Computed values

a (0 1 0)-oriented Zn₃CdS₄ surface (Amm2) (t_film = 9.3 Å) was studied in Stillinger-Weber (force field), where its surface energy σ equals 1.20 J/m^2.